First-principles data

VRhCoIr (No. 47), -1.6% biaxial strain parallel to (001)
functional: r2SCAN
volume: 12.5 Å³ per atom

SOI2 (No. 11)
functional: r2SCAN+D3(BJ)
bulk modulus: 10 GPa